DFT results

hexagonal MnCoGe in #194, Rh_Co, 1 in 12 / PBEsol / average DOS within approximately ±0.4 eV of the Fermi level: 0.773 states/eV per atom / spin polarisation near the Fermi level: -11.63 % / total spin magnetic moment of the cell: 35 μ_B / highest spin magnetic moment among all atomic sites: 2.624 μ_B
Ba4BiSe2 in I41/amd, neutral Se vacancy, 28-atom cell / BEEF-vdW (remark: doubtful: the average over energy may be far from the value at the Fermi level itself, and can even change the other way) / average DOS within approximately ±0.4 eV of the Fermi level: 0.764 states/eV per atom
trigonal Nb5WC3 in #156, Ta_W, 1 in 4 / HSE06 / average DOS within approximately ±0.4 eV of the Fermi level: 0.290 states/eV per atom
alpha-dicobalt silicide / HSE06 / average DOS within approximately ±0.4 eV of the Fermi level: 0.326 states/eV per atom / spin polarisation near the Fermi level: -27.11 % / highest spin magnetic moment among all atomic sites: 1.403 μ_B